Simulation summary

[PET-OMat-S (machine-learned potential)] Co5 Mo1 Ru1 W1 (No. 5), -0.8% uniaxial strain along [010]: atomic volume = 12.0 A^3/atom
[MACE-MPA-0 (machine-learned potential)] Ag1 Bi2 Hg1 Sr2 (No. 156), -0.75% biaxial strain in the (0001) plane: atomic volume = 32.1 A^3/atom
[r2SCAN] Ba3 Ni2 O12 P2 Sr1 (No. 115): theoretical density = 6.129 g/cm³, average nearest-neighbour interatomic distance = 1.950 Å, unit-cell parameter a = 5.371 Å, c-axis lattice parameter = 8.181 Å, average distance from the P site to its 6 nearest neighbors = 1.734 Å
[r2SCAN] alpha-PbO2, -1.6% uniaxial strain along [100]: distance from Pb to its farthest first-shell neighbor = 2.233 Å, average lateral strain = 0.749 %
[PBEsol] Au2 In1 Sn4 (No. 166): single-crystal elastic constant C44 = 17.43 GPa, Poisson's ratio from the Hill-averaged bulk and shear moduli = 0.406, polycrystalline longitudinal sound velocity = 3.024 km/s, transverse sound velocity v_t of the polycrystalline aggregate = 1.203 km/s, θ_D^el = 138.4 K
[r2SCAN] Al3 Cu1 Ni1 Pt3 (No. 107), +2% biaxial strain in the (100) plane, other dimensions held: calculated band gap = 0.00 eV
[HSE06] O6 Ru1 Ta1 Ti1 (No. 102): calculated band gap = 1.71 eV
[PET-MAD-S 1.6 (machine-learned potential)] B1 Bi2 K3 (No. 15): minimum optical phonon frequency ω_min at the Γ point (imaginary modes negative) = 33.18 cm⁻¹
[HSEsol] La3 N6 Ni2 (No. 139) (remark: not the ground state; doubtful): electronic DOS in a window of about ±0.4 eV centered on the Fermi energy = 0.595 states/eV per atom
[LDA] Fe2 Ni3 Pt1 Re4 (No. 99): electronic DOS in a window of about ±0.2 eV centered on the Fermi energy = 1.089 states/eV per atom, degree of spin polarisation around E_F = 8.65 %, maximum site-projected spin moment = 1.811 Bohr magnetons
[CHGNet 0.3.0 (machine-learned potential)] Cd2 Ga1 Li1 S4 (No. 82): atomic volume = 23.3 A^3/atom
[SOGGA] C8H10N2O6 (No. 1): calculated band gap = 2.60 eV
[vdW-DF2] Mo3 Se2 Te6 Ti1 (No. 156): electronic DOS in a window of about ±0.4 eV centered on the Fermi energy = 0.298 states/eV per atom
[PET-OMat-S (machine-learned potential)] Ag5 Eu4 Sr1 (No. 123), on the lattice of SrCa4Ag5: single-crystal elastic constant C44 = 22.65 GPa, Poisson's ratio from the Hill-averaged bulk and shear moduli = 0.337, polycrystalline longitudinal sound velocity = 2.907 km/s, transverse sound velocity v_t of the polycrystalline aggregate = 1.441 km/s, θ_D^el = 161.1 K
[PBEsol] CaYZn2Ga2 (P-3m1), +1% biaxial strain in the (0001) plane: calculated band gap = 0.00 eV
[HSE06] Ba1 F6 Ru1 (No. 166): calculated band gap = 2.43 eV
[PBEsol] Au2 Cs2 S5 Se1 (No. 5): hole effective mass (harmonic mean over directions) = 0.956 m₀
[PET-OMat-S (machine-learned potential)] Fe7 Nb2 (No. 69): atomic volume = 12.7 A^3/atom
[HSE06] C1 Mo3 (No. 62): formation energy = 0.04 eV atom⁻¹
[r2SCAN+D3(BJ)] HfTaTeSSe2 (C2/m), +1.6% biaxial strain in the (010) plane, other dimensions held: electronic DOS in a window of about ±0.4 eV centered on the Fermi energy = 0.373 states/eV per atom, energy difference ΔE with respect to the unstrained lattice = 3.013 meV/atom, mean in-plane stress σ_∥ (positive = tensile) = 1.278 GPa
[PBEsol] Co3 Sn4 (No. 12), spins alternating (010) planes: total magnetic moment per atom = 0.00 μ_B/atom
[MACE-MPA-0+D3(BJ) (machine-learned potential)] Ag2 Cs3 I1 (No. 123): formation energy = -0.50 eV atom⁻¹
[MACE-MPA-0 (machine-learned potential)] As2 Ca1 O8 Ti1 (No. 12): minimum optical phonon frequency ω_min at the Γ point (imaginary modes negative) = 58.98 cm⁻¹
[PBEsol] Al2 S1 Se2 (No. 9), -0.5% uniaxial strain along [001]: atomic volume = 23.6 A^3/atom